Calculated properties

Compound  Space group  System  Theory  Remark  Specific surface energy [J/m2]
orthorhombic Cu4Pt  Immm, No. 71  (001)-oriented surface, 19.5 Å thick film  MEAM (force field)  -  1.37
cubic AgNaO  F-43m, No. 216  (110)-oriented surface, 4.0 Å thick film  r²SCAN  doubtful: it includes the strain energy of another functional's geometry  0.50
half-Heusler MgPtSb  -  (110)-oriented surface, 4.5 Å thick film  GGA-PBE  -  0.82
tetragonal CNTi4  I-4m2, No. 119  (100)-oriented surface, 4.2 Å thick film  GGA-PBEsol  -  2.06